Calculated properties

tetragonal CdMg$_{6}$K$_{7}$H$_{8}$F$_{13}$ (space group P$\bar{4}$m2), carriers: holes
functional: HSE06 with spin-orbit coupling where it matters, averaged at 300 K, over all directions
direction-averaged hole mass from HSE06: 0.35 m0